First-principles data

monoclinic Pt2SnSb2Te (space group P2_1)
functional: r2SCAN meta-GGA
net magnetic moment: 0.00 μB per atom

triclinic Pd13Ge2 (11-2) (space group P-1)
functional: RPBE
work function: 4.84 eV

defect chalcopyrite ZnGa2Te4
functional: G0W0 with the Wannier-Mott model (from r2SCAN)
remark: estimated for the indirect exciton, with the direct one at 2.20 eV, and with the binding by the Wannier-Mott model
computed optical gap by G0W0 and the Bethe-Salpeter equation: 2.06 eV
experiment: band gap 1.35 eV (defect chalcopyrite, 298 K, structure assignment uncertain)

orthorhombic Rb2TiO3 (010) (space group Cmce)
functional: r2SCAN+rVV10
surface energy: 0.29 J/m²